Calculated properties

Task: estimate the SevenNet-0 (machine-learned potential) result for Tl₂CdZnF₆ in P4/mmm, no. 123.
Answer: lowest optical phonon at the zone centre (negative if imaginary) 17.98 cm⁻¹

Q: What does DFT-r2SCAN give for CuBi₂MnO₆ in C2/m, no. 12 (remark: not the ground state)?
A: The lowest optical phonon at the zone centre (negative if imaginary) is -37.95 cm⁻¹.